Calculated properties

When PbB₂ZrS₆ (space group R-3) is calculated with DFT (PBEsol), the θD from elastic constants is 276.4 K.